Simulation summary

Ge2AlSi13 [P1], middle pair by PBEsol => interaction energy of the pair (negative for attraction) -0.007 eV
Hf2Sn6PS15 [C2/m], middle pair by r²SCAN+D3(BJ) (remark: doubtful: it includes the strain energy of another functional's geometry) => interaction energy of the pair (negative for attraction) -0.072 eV
Li21Al2Ga12 [P-1], close pair by PBE (remark: doubtful: it includes the strain energy of another functional's geometry) => interaction energy of the pair (negative for attraction) 0.021 eV
Hf$_9$Si$_9$C$_{16}$P$_2$ [Cm], mid pair by LDA (remark: doubtful: it includes the strain energy of another functional's geometry) => interaction energy of the pair (negative for attraction) 2.190 eV
Si9C8N [Cm], middle pair by optB88-vdW (remark: doubtful: it includes the strain energy of another functional's geometry) => interaction energy of the pair (negative for attraction) 0.041 eV
Pb$_7$SbS$_8$ [Cm], two dopants in close proximity by SevenNet-0 (machine-learned potential) => interaction energy of the pair (negative for attraction) 0.111 eV
In8O11N [P1], middle pair by SevenNet-0+D3(BJ) (machine-learned potential) (remark: doubtful: the cells may differ in a second way, such as a distortion that only some of them made, so their differences needn't come from the stated change) => interaction energy of the pair (negative for attraction) 0.535 eV
Cd$_9$TeSe$_8$ [Cm], mid pair by SevenNet-l3i5 (machine-learned potential) => interaction energy of the pair (negative for attraction) -0.017 eV
Li$_8$BC$_7$ [C2/m], large pair separation by PBE (remark: doubtful: it includes the strain energy of another functional's geometry) => interaction energy of the pair (negative for attraction) -0.012 eV
Mg16In2Al3Sn3 [P1], middle pair by PBE (remark: doubtful: the cells may differ in a second way, such as a distortion that only some of them made, so their differences needn't come from the stated change) => interaction energy of the pair (negative for attraction) -0.065 eV
Sr$_6$Si$_4$Sb$_7$Se [P$\bar{1}$], mid pair by PET-OMat-S (machine-learned potential) => interaction energy of the pair (negative for attraction) 0.217 eV
Y$_4$Sc$_2$In$_2$SN$_7$ [I4mm], mid pair by r²SCAN (remark: doubtful) => interaction energy of the pair (negative for attraction) 0.983 eV
GeAs$_5$Te$_9$ [P1], two dopants in close proximity by rVV10 => interaction energy of the pair (negative for attraction) -0.068 eV
K4Ta2Sb2O11N [Pm], far pair by PBEsol (remark: doubtful) => interaction energy of the pair (negative for attraction) -0.110 eV
Pd2Ga9Pb [P1], close pair by PBEsol => interaction energy of the pair (negative for attraction) -1.017 eV
BC$_{15}$, two-dimensional crystal, mid pair by WC (remark: doubtful: it includes the strain energy of another functional's geometry) => interaction energy of the pair (negative for attraction) 0.023 eV